Crystal	System	Theory	Remark	Result
amorphous Al2O3 with 7.2 OH per nm²	reaction [C3H4F3S]* + MoCl5 → Cl* + [C3H4F3S]MoCl4 at a full inhibitor layer of CF3C2H4SH (bound by CF3C2H4SH + OH* → C3H4SF3* + H2O; 2.7 per nm²), 1.11 nm² cell, gas at 10 Pa	transition-state theory on r²SCAN+rVV10	not checked against measurements; no saddle was found; one patch of a glass that a learned potential made; the products lie above the transition state; the slab has a lower form; with estimated vibrations	log10 of the reactive uptake coefficient at 400 °C 0.0
pristine W(110)	reaction SiH3(NiPr2) → SiH2(NiPr2)* + H* (SiH3(NiPr2) = (diisopropylamino)silane) at a full inhibitor layer of (dimethylamino)trimethylsilane (bound by SiMe3(NMe2) → SiC5H14N* + ½ H2; 2.0 per nm²), surface cell area 1.48 nm², p = 10 Pa	transition-state theory on rev-vdW-DF2//r²SCAN+rVV10	not checked against measurements; an unconfirmed saddle; the inhibitors move aside, over an unknown barrier; with estimated vibrations	log10 of the reactive uptake coefficient at 250 °C 0.0
gas-phase abstraction Ir(EtCp)(chd) + CH3 → Ir(cyclo[CH2CHCHCHCHCH])(EtCp) + CH4	chd: 1,3-cyclohexadiene	transition-state theory with Eckart tunneling on ωB97M-V//ωB97X-D3(BJ)	not checked against measurements	common logarithm of the limiting high-pressure reaction probability per collision at 100 °C -8.6; common logarithm of the limiting high-pressure reaction probability per collision at 200 °C -7.9; common logarithm of the limiting high-pressure reaction probability per collision at 300 °C -7.3; common logarithm of the limiting high-pressure reaction probability per collision at 400 °C -6.8
amorphous Si3N4 with 4.3 NH2 and 4.3 NH per nm²	reaction [C5H7O2]* + Mo(NtBu)2(NMe2)2 → NMe2* + [C5H7O2]Mo(NtBu)2(NMe2) (Mo(NtBu)2(NMe2)2 = bis(tert-butylimido)bis(dimethylamido)molybdenum) at a full inhibitor layer of acetylacetone (enol) (bound by Hacac + NH2* → C5H7O2* + NH3; 3.4 per nm²), 1.16 nm² cell, gas at 10 Pa	transition-state theory on HSE06-D3(BJ)//r²SCAN+rVV10	not checked against measurements; from a constrained structure, not a true saddle; its edge-sharing tetrahedra may be unusually reactive; one patch of a glass that a learned potential made; the slab has a lower form; with estimated vibrations	log10 of the reactive uptake coefficient at 250 °C -58.5
clean (100)-oriented TiN surface	reaction [C6H6N]* + Ru(EtCp)2 → EtCp* + [C6H6N]Ru(EtCp)* (Ru(EtCp)2 = bis(ethylcyclopentadienyl)ruthenium) at a full inhibitor layer of aniline (bound by aniline → C6H6N* + ½ H2; 4.5 per nm²), less one molecule per cell,, surface cell area 1.78 nm², p = 10 Pa	transition-state theory on r²SCAN+rVV10	not checked against measurements; a lower path may exist; from a constrained structure, not a true saddle; with estimated vibrations	log10 of the reactive uptake coefficient at 250 °C -44.7
the gas-phase oxidative addition Co(CO)3 + N2H4 → Co(NH2)2(CO)3	-	transition-state theory with Eckart tunneling on ωB97M-V//ωB97X-D3(BJ)	this method missed its lab check on rates; may be far slower at low pressure	common logarithm of the limiting high-pressure reaction probability per collision at 100 °C -17.5; common logarithm of the limiting high-pressure reaction probability per collision at 200 °C -15.5; common logarithm of the limiting high-pressure reaction probability per collision at 300 °C -13.9; common logarithm of the limiting high-pressure reaction probability per collision at 400 °C -12.7
pristine Ru(0001)	reaction HexSH → C6H13S* + H* (HexSH = hexanethiol), surface cell area 1.01 nm², p = 10 Pa	transition-state theory on rev-vdW-DF2//r²SCAN+rVV10	this method missed its lab check on sticking probabilities; an upper limit; no saddle was found	log10 of the reactive uptake coefficient at 250 °C 0.0
pristine Mo(110)	reaction Mo(PhEt)2 → C16H19Mo* + H* (by C-H scission; Mo(PhEt)2 = bis(ethylbenzene)molybdenum) at a full inhibitor layer of (dimethylamino)trimethylsilane (bound by SiMe3(NMe2) → SiC5H14N* + ½ H2; 2.0 per nm²), less one molecule per cell,, surface cell area 1.54 nm², p = 10 Pa	transition-state theory on r²SCAN+rVV10	not checked against measurements; a structure isn't fully relaxed; with estimated vibrations	log10 of the reactive uptake coefficient at 250 °C 0.0
gas-phase reaction Al(CH3)3 + SiH(OSiH3)3 → AlH(CH3)2 + Si(CH3)(OSiH3)3	second reactant: a molecular model of a hydride; surface modeled: silica	transition-state theory with Eckart tunneling on ωB97M-V//ωB97X-D3(BJ)	not checked against measurements	common logarithm of the limiting high-pressure reaction probability per collision at 100 °C -18.3; common logarithm of the limiting high-pressure reaction probability per collision at 200 °C -15.8; common logarithm of the limiting high-pressure reaction probability per collision at 300 °C -14.2; common logarithm of the limiting high-pressure reaction probability per collision at 400 °C -13.0
gas-phase ligand-exchange reaction ZrCl4 + SiH3N(CH3)2 → Zr(N(CH3)2)Cl3 + SiH3Cl	-	transition-state theory with Eckart tunneling on ωB97M-V//ωB97X-D3(BJ)	not checked against measurements	common logarithm of the limiting high-pressure reaction probability per collision at 100 °C -9.4; common logarithm of the limiting high-pressure reaction probability per collision at 200 °C -8.7; common logarithm of the limiting high-pressure reaction probability per collision at 300 °C -8.2; common logarithm of the limiting high-pressure reaction probability per collision at 400 °C -7.8
the gas-phase reaction Si(CH3)3(NHSi(CH3)3) + Si(NH2)(OSiH3)3 → Si(CH3)3(NHSi(OSiH3)3) + Si(CH3)3(NH2)	second reactant: a molecular model of an amino group on oxide; surface modeled: silicon oxynitride	transition-state theory with Eckart tunneling on ωB97M-V//ωB97X-D3(BJ)	not checked against measurements	common logarithm of the limiting high-pressure reaction probability per collision at 100 °C -27.7; common logarithm of the limiting high-pressure reaction probability per collision at 200 °C -23.8; common logarithm of the limiting high-pressure reaction probability per collision at 300 °C -21.3; common logarithm of the limiting high-pressure reaction probability per collision at 400 °C -19.5
formation of Cu(SiH2Cl)Cl2 from CuCl and SiH2Cl2 by gas-phase oxidative addition	-	transition-state theory with Eckart tunneling on ωB97M-V//ωB97X-D3(BJ)	this method missed its lab check on rates; needs a change of spin, so may be far slower; may be far slower at low pressure; a path in another spin may be far faster	common logarithm of the high-pressure-limit reaction probability per collision at 100 °C on the triplet potential energy surface -39.0; common logarithm of the high-pressure-limit reaction probability per collision at 200 °C on the triplet potential energy surface -31.5; common logarithm of the high-pressure-limit reaction probability per collision at 300 °C on the triplet potential energy surface -26.6; common logarithm of the high-pressure-limit reaction probability per collision at 400 °C on the triplet potential energy surface -23.2
the gas-phase addition MoO2Br2 + Si2H6 → MoO(SiH3O)(SiH3)Br2	-	transition-state theory with Eckart tunneling on ωB97M-V//ωB97X-D3(BJ)	not checked against measurements; may be far slower at low pressure	common logarithm of the limiting high-pressure reaction probability per collision at 100 °C -24.9; common logarithm of the limiting high-pressure reaction probability per collision at 200 °C -20.9; common logarithm of the limiting high-pressure reaction probability per collision at 300 °C -18.3; common logarithm of the limiting high-pressure reaction probability per collision at 400 °C -16.4
formation of WH(CH3)(CO)5 from W(CO)5 and CH4 by gas-phase oxidative addition	-	transition-state theory with Eckart tunneling on ωB97M-V//ωB97X-D3(BJ)	this method missed its lab check on rates; may be far slower at low pressure	common logarithm of the limiting high-pressure reaction probability per collision at 100 °C -12.4; common logarithm of the limiting high-pressure reaction probability per collision at 200 °C -10.4; common logarithm of the limiting high-pressure reaction probability per collision at 300 °C -9.1; common logarithm of the limiting high-pressure reaction probability per collision at 400 °C -8.2
formation of Mo(NH2)2Cl4 from MoCl4 and N2H4 by gas-phase oxidative addition	-	transition-state theory with Eckart tunneling on ωB97M-V//ωB97X-D3(BJ)	this method missed its lab check on rates; needs a change of spin, so may be far slower; may be far slower at low pressure	common logarithm of the high-pressure-limit reaction probability per collision at 100 °C on the triplet potential energy surface -14.7; common logarithm of the high-pressure-limit reaction probability per collision at 200 °C on the triplet potential energy surface -12.7; common logarithm of the high-pressure-limit reaction probability per collision at 300 °C on the triplet potential energy surface -11.4; common logarithm of the high-pressure-limit reaction probability per collision at 400 °C on the triplet potential energy surface -10.3
gas-phase ligand exchange Ti(N(CH3)2)4 + BH3 → TiH(N(CH3)2)3 + BH2N(CH3)2	-	transition-state theory with Eckart tunneling on ωB97M-V//ωB97X-D3(BJ)	not checked against measurements; in ωB97M-V at 300 °C it's limited by collisions, so only an upper bound; overstated, as the saddle lies below the reactants	common logarithm of the limiting high-pressure reaction probability per collision at 100 °C 0.0; common logarithm of the limiting high-pressure reaction probability per collision at 200 °C 0.0; common logarithm of the limiting high-pressure reaction probability per collision at 300 °C 0.0; common logarithm of the limiting high-pressure reaction probability per collision at 400 °C 0.0